DFT results

compound & symmetry & theory & computed band gap [eV] \\
\hline
La$_{4}$SiSeS$_{2}$ & P2/m & HSE06 & 0.0 \\